DFT results

According to r2SCAN meta-GGA, CdTe (space group F-43m) (in tension along [110], other stresses relaxed) has a volume change (at 15% tensile strain) of 2.0 %, a volume change (at 17.5% tensile strain) of 1.6 %, a volume change (at 20% tensile strain) of 0.9 %, a volume change (at 22.5% tensile strain) of -0.4 %, a volume change (at 23.8% tensile strain) of -1.2 % and a volume change (at 25% tensile strain) of -2.0 %.
At the r²SCAN+rVV10 level, WCl6 adsorbed on monolayer MoS2 (freestanding) (not dissociated, surface concentration 0.72E14 cm-2) shows a shortest nonbonded distance from adsorbate Cl to surface S of 3.54 Å and a largest change in W-Cl bond length on adsorption of 0.004 Å.
According to r2SCAN meta-GGA, Rh self-diffusion along the coincidence interface of Rh(111) with TiN(001) (16:11 supercell match, relative rotation 4.3°, with the strain (2.4% and -0.8%) applied to TiN) (remark: this method missed its lab check; an idealized interface) has a formation energy of the Rh vacancy of 1.10 eV and a formation energy of the Rh self-interstitial of 3.91 eV.
At the PBE0-D3(BJ) level, the gas-phase reaction NHCHCHNH → NHCHCN + H2 (remark: not checked against measurements) shows a reaction enthalpy at 298 K of 92.8 kJ/mol and a reaction entropy at 298 K and 1 bar of 130 J/(mol K).
According to PBE0-D3(BJ) on r²SCAN+rVV10 geometries, one CO molecule in organosilicate glass (SiCOH) with two methyl groups to three Si (modelled as Si27C18O45H54) (at one cell's bottleneck, centred 2.22 Å from the nearest atom of the undisturbed glass, closest contact C to H 2.38 Å) (remark: not checked against measurements; the glass is a bond-switching model; a lower path may be missing; the top is approximate, as no saddle converged) has a barrier to permeation (highest point of the easiest path through the glass, relative to the free gas) of 0.02 eV and a barrier to diffusion (highest point of the easiest path through the glass, relative to the lowest site) of 0.33 eV.
According to a collision-limit estimate on PBE0-D3(BJ), the gas-phase reaction [Ti(SMe)4]2 → 2 Ti(SMe)4 (remark: not checked against measurements) has a log10 of an upper bound on the high-pressure rate constant in s⁻¹ (200 °C) of 6.6, a log10 of an upper bound on the high-pressure rate constant in s⁻¹ (300 °C) of 9.1 and a log10 of an upper bound on the high-pressure rate constant in s⁻¹ (400 °C) of 10.8.
At the r2SCAN meta-GGA level, one N atom replacing one O atom in amorphous In-Ga-Zn oxide (In:Ga:Zn atomic ratio 1:4:1) (O site originally coordinated by three Ga atoms at 1.85, 1.91 and 2.01 Å) (remark: a learned potential made the glass; not checked against measurements, and a related check on crystals missed; one site in one model) shows a reaction energy of filling the O vacancy (negative if favourable) (from ½N2, charge 0 when empty and -1 when filled, Fermi level at the conduction band minimum) of -0.24 eV and a reaction energy of filling the O vacancy (negative if favourable) (from ½N2, charge +2 when empty and -1 when filled, Fermi level at the conduction band minimum) of 0.09 eV.
According to rev-vdW-DF2, an ordered monolayer of the sulfonic acid C8H18O3S (R-SO3H → RSO3* + ½ H2, R = octyl) on bare Mo(110) (4.09 molecules per nm², 2 per cell) has a number of gauche bonds in the tails of 0 per cell, a mean number of bonds to the surface of 3 per molecule and a mean bond length from the molecule's O to the surface's Mo of 2.25 Å.